{"compound": "Lu2TaNbO8", "space_group": "C2", "system": "1 + 1 superlattice", "method": "HSE06", "avg. distance from Ta to its 4 NNs [Å]": 1.897, "avg. distance from Nb to its 4 NNs [Å]": 1.882}